Q: What does transition-state theory on optB88-vdW//r2SCAN+rVV10 give for MoCl5 adsorbed on a full inhibitor layer of trimethoxy(propyl)silane (bound by Si(nPr)(OMe)3 + H* → SiC5H13O2* + CH4O; 1.8 per nm²) on TiN(111) with θ(O) = 1 at the next N sites and θ(H) = 1/3 on top of the O (1.62 nm² of surface per supercell) (remark: not checked against measurements; each molecule is taken to wait as the bound ion; the adsorbed precursor is ionized, so this holds only at about one per cell; with estimated vibrations)?
A: The kB T² d ln k_des/dT for molecular desorption at 400 °C is 1.69 eV, the decadic logarithm of the molecular desorption rate constant in s⁻¹ at 250 °C is 0.5, the decadic logarithm of the molecular desorption rate constant in s⁻¹ at 400 °C is 4.2 and the decadic logarithm of the molecular desorption rate constant in s⁻¹ at 550 °C is 6.5.

Task: estimate the transition-state theory on optB88-vdW//r2SCAN+rVV10 result for (cyclopentadienyl)tris(dimethylamido)hafnium adsorbed on a full inhibitor layer of butanethiol (bound by BuSH + OH* → C4H9S* + H2O; 3.3 per nm²) on non-crystalline HfO2 with 6.7 surface OH groups per square nanometer (1.19 nm² of surface per supercell) (remark: not checked against measurements; one patch of a glass that a learned potential made; with estimated vibrations).
Answer: kB T² d ln k_des/dT for molecular desorption at 250 °C 0.97 eV, decadic logarithm of the molecular desorption rate constant in s⁻¹ at 150 °C 7.5, decadic logarithm of the molecular desorption rate constant in s⁻¹ at 250 °C 9.8 and decadic logarithm of the molecular desorption rate constant in s⁻¹ at 350 °C 11.2

Task: estimate the transition-state theory on optB88-vdW//r2SCAN+rVV10 result for MoCl5 adsorbed on a full inhibitor layer of 1-hexene (bound by BuCHCH2 → C6H11* + ½ H2; 3.4 per nm²) on bare (110) face of tungsten (1.48 nm² of surface per supercell) (remark: not checked against measurements; it binds more strongly between the inhibitors; the adsorbed precursor is ionized, so this holds only at about one per cell; with estimated vibrations).
Answer: kB T² d ln k_des/dT for molecular desorption at 400 °C 1.99 eV, decadic logarithm of the molecular desorption rate constant in s⁻¹ at 250 °C -2.3, decadic logarithm of the molecular desorption rate constant in s⁻¹ at 400 °C 2.0 and decadic logarithm of the molecular desorption rate constant in s⁻¹ at 550 °C 4.7

Task: estimate the transition-state theory on r2SCAN+rVV10 result for ethanol adsorbed on bare C54-TiSi2(001) (1.57 nm² cell) (remark: not checked against measurements; the slab has a lower form).
Answer: kB T² d ln k_des/dT for molecular desorption at 250 °C 1.13 eV, lg(A/s⁻¹) for desorption of the undissociated molecule, T = 250 °C 16.2, decadic logarithm of the molecular desorption rate constant in s⁻¹ at 150 °C 2.7, decadic logarithm of the molecular desorption rate constant in s⁻¹ at 250 °C 5.3, decadic logarithm of the molecular desorption rate constant in s⁻¹ at 350 °C 7.1 and decadic logarithm of the molecular desorption rate constant in s⁻¹ at 450 °C 8.3

Task: estimate the transition-state theory on HSE06-D3(BJ)//r2SCAN+rVV10 result for bis(ethylcyclopentadienyl)ruthenium adsorbed on a full inhibitor layer of acetylacetone (enol) (bound by Hacac + OH* → C5H7O2* + H2O; 3.1 per nm²), less one molecule per cell, on amorphous Ta2O5 with 4.7 OH per nm² (1.27 nm² cell) (remark: not checked against measurements; one patch of a glass that a learned potential made; the slab has a lower form; with estimated vibrations).
Answer: kB T² d ln k_des/dT for molecular desorption at 250 °C 1.09 eV, decadic logarithm of the molecular desorption rate constant in s⁻¹ at 150 °C 5.3, decadic logarithm of the molecular desorption rate constant in s⁻¹ at 250 °C 7.8 and decadic logarithm of the molecular desorption rate constant in s⁻¹ at 350 °C 9.4

Task: estimate the transition-state theory on optB88-vdW//r2SCAN+rVV10 result for tetrakis(tert-butoxo)hafnium adsorbed on a full inhibitor layer of acetylacetone (enol) (bound by Hacac → C5H7O2* + ½ H2; 2.5 per nm²) on bare (0001) face of ruthenium (1.57 nm² of surface per supercell) (remark: not checked against measurements; with estimated vibrations).
Answer: kB T² d ln k_des/dT for molecular desorption at 250 °C 1.37 eV, decadic logarithm of the molecular desorption rate constant in s⁻¹ at 150 °C 4.5, decadic logarithm of the molecular desorption rate constant in s⁻¹ at 250 °C 7.6 and decadic logarithm of the molecular desorption rate constant in s⁻¹ at 350 °C 9.7

Task: estimate the transition-state theory on rev-vdW-DF2//r2SCAN+rVV10 result for dichlorodimethylsilane adsorbed on non-crystalline SiO2 with 4.1 surface OH groups per square nanometer (1.45 nm² of surface per supercell) (remark: not checked against measurements; one patch of a glass that a learned potential made; the slab has a lower form).
Answer: kB T² d ln k_des/dT for molecular desorption at 250 °C 0.64 eV, decadic logarithm of the molecular desorption rate constant in s⁻¹ at 150 °C 8.7, decadic logarithm of the molecular desorption rate constant in s⁻¹ at 250 °C 10.1, decadic logarithm of the molecular desorption rate constant in s⁻¹ at 350 °C 11.1 and decadic logarithm of the molecular desorption rate constant in s⁻¹ at 450 °C 11.8

Task: estimate the transition-state theory on ωB97M-V//r2SCAN+rVV10 result for dichlorobis(cyclopentadienyl)hafnium adsorbed on amorphous Si3N4 with surface densities of 4.3 NH2 and 4.3 NH per nm² (1.16 nm² of surface per supercell) (remark: not checked against measurements; one patch of a glass that a learned potential made; the reference surface relaxed to a lower form; the slab has a lower form).
Answer: kB T² d ln k_des/dT for molecular desorption at 250 °C 0.97 eV, decadic logarithm of the molecular desorption rate constant in s⁻¹ at 150 °C 6.2, decadic logarithm of the molecular desorption rate constant in s⁻¹ at 250 °C 8.4, decadic logarithm of the molecular desorption rate constant in s⁻¹ at 350 °C 9.9 and decadic logarithm of the molecular desorption rate constant in s⁻¹ at 450 °C 11.0

Q: What does transition-state theory on optB88-vdW//r2SCAN+rVV10 give for MoCl5 adsorbed on a full inhibitor layer of butanethiol (bound by BuSH → C4H9S* + ½ H2; 5.9 per nm²), less one molecule per cell, on bare Mo(110) (1.54 nm² cell) (remark: not checked against measurements; it binds more strongly between the inhibitors; the adsorbed precursor is ionized, so this holds only at about one per cell; with estimated vibrations)?
A: The kB T² d ln k_des/dT for molecular desorption at 400 °C is 1.77 eV, the decadic logarithm of the molecular desorption rate constant in s⁻¹ at 250 °C is -0.2, the decadic logarithm of the molecular desorption rate constant in s⁻¹ at 400 °C is 3.6 and the decadic logarithm of the molecular desorption rate constant in s⁻¹ at 550 °C is 6.0.

Q: What does transition-state theory on r2SCAN+rVV10 give for HfCl4 adsorbed on a full inhibitor layer of butylphosphonic acid (bound by BuPO3H2 + OH* → PC4H10O3* + H2O; 5.4 per nm²), less one molecule per cell, on non-crystalline Al2O3 with 7.2 surface OH groups per square nanometer (1.11 nm² of surface per supercell) (remark: not checked against measurements; it binds more strongly between the inhibitors; one patch of a glass that a learned potential made; rates may be too high at low temperature; the reference layer relaxed to a lower form; the slab has a lower form; with estimated vibrations)?
A: The kB T² d ln k_des/dT for molecular desorption at 250 °C is 0.86 eV, the lg(A/s⁻¹) for desorption of the undissociated molecule, T = 250 °C is 17.6, the decadic logarithm of the molecular desorption rate constant in s⁻¹ at 150 °C is 7.2, the decadic logarithm of the molecular desorption rate constant in s⁻¹ at 250 °C is 9.2 and the decadic logarithm of the molecular desorption rate constant in s⁻¹ at 350 °C is 10.6.

Task: estimate the transition-state theory on r2SCAN+rVV10 result for MoCl5 adsorbed on a full inhibitor layer of bis(dimethylamino)dimethylsilane (bound by SiMe2(NMe2)2 → SiC6H17N2* + ½ H2; 0.7 per nm²) on bare (0001) face of cobalt (1.47 nm² of surface per supercell) (remark: not checked against measurements; the inhibitors move aside, over an unknown barrier; with estimated vibrations).
Answer: kB T² d ln k_des/dT for molecular desorption at 400 °C 4.68 eV, lg(A/s⁻¹) for desorption of the undissociated molecule, T = 400 °C 17.9, decadic logarithm of the molecular desorption rate constant in s⁻¹ at 250 °C -27.2, decadic logarithm of the molecular desorption rate constant in s⁻¹ at 400 °C -17.1 and decadic logarithm of the molecular desorption rate constant in s⁻¹ at 550 °C -10.7

Task: estimate the transition-state theory on rev-vdW-DF2//r2SCAN+rVV10 result for HfCl4 adsorbed on a full inhibitor layer of ethanethiol (bound by EtSH → C2H5S* + ½ H2; 6.1 per nm²), less one molecule per cell, on bare (111) face of copper (1.48 nm² of surface per supercell) (remark: not checked against measurements; the inhibitors move aside, over an unknown barrier; with estimated vibrations).
Answer: kB T² d ln k_des/dT for molecular desorption at 250 °C 0.78 eV, decadic logarithm of the molecular desorption rate constant in s⁻¹ at 150 °C 7.5, decadic logarithm of the molecular desorption rate constant in s⁻¹ at 250 °C 9.3 and decadic logarithm of the molecular desorption rate constant in s⁻¹ at 350 °C 10.5

Q: What does transition-state theory on optB88-vdW//r2SCAN+rVV10 give for HfCl4 adsorbed on a full inhibitor layer of acetylacetone (enol) (bound by Hacac → C5H7O2* + ½ H2; 2.4 per nm²), less one molecule per cell, on bare (111) face of platinum (1.67 nm² of surface per supercell) (remark: not checked against measurements; with estimated vibrations)?
A: The kB T² d ln k_des/dT for molecular desorption at 250 °C is 1.71 eV, the decadic logarithm of the molecular desorption rate constant in s⁻¹ at 150 °C is -3.3, the decadic logarithm of the molecular desorption rate constant in s⁻¹ at 250 °C is 0.7 and the decadic logarithm of the molecular desorption rate constant in s⁻¹ at 350 °C is 3.3.

Task: estimate the transition-state theory on optB88-vdW//r2SCAN+rVV10 result for MoCl5 adsorbed on a full inhibitor layer of 3-hexyne (bound by hexyne + H* → C6H11*; 2.7 per nm²) on Mo native oxide, modeled as a-MoO3 with 4.1 OH/nm² (1.46 nm² of surface per supercell) (remark: not checked against measurements; one patch of a glass that a learned potential made; with estimated vibrations).
Answer: kB T² d ln k_des/dT for molecular desorption at 400 °C 0.86 eV, decadic logarithm of the molecular desorption rate constant in s⁻¹ at 250 °C 10.0, decadic logarithm of the molecular desorption rate constant in s⁻¹ at 400 °C 11.9 and decadic logarithm of the molecular desorption rate constant in s⁻¹ at 550 °C 13.1

Task: estimate the transition-state theory on rev-vdW-DF2//r2SCAN+rVV10 result for HfCl4 adsorbed on a full inhibitor layer of acetylacetone (enol) (bound by Hacac + OH* → C5H7O2* + H2O; 2.8 per nm²) on native oxide of Co metal (wurtzite CoO(0001) model, 5.7 bridging OH groups per nm²) (1.40 nm² of surface per supercell) (remark: not checked against measurements; this method nearly closes the oxide's gap; with estimated vibrations).
Answer: kB T² d ln k_des/dT for molecular desorption at 250 °C 1.84 eV, decadic logarithm of the molecular desorption rate constant in s⁻¹ at 150 °C -4.0, decadic logarithm of the molecular desorption rate constant in s⁻¹ at 250 °C 0.2 and decadic logarithm of the molecular desorption rate constant in s⁻¹ at 350 °C 3.1

Q: What does transition-state theory on r2SCAN+rVV10 give for tris(acetylacetonato)ruthenium adsorbed on AlN(0001) with three NH2 and one NH3 per four surface Al atoms (1.00 nm² of surface per supercell) (remark: not checked against measurements; crowded by its periodic images; the polar slab has an unscreened field)?
A: The kB T² d ln k_des/dT for molecular desorption at 250 °C is 0.79 eV, the lg(A/s⁻¹) for desorption of the undissociated molecule, T = 250 °C is 20.4, the decadic logarithm of the molecular desorption rate constant in s⁻¹ at 150 °C is 11.1 and the decadic logarithm of the molecular desorption rate constant in s⁻¹ at 250 °C is 12.9.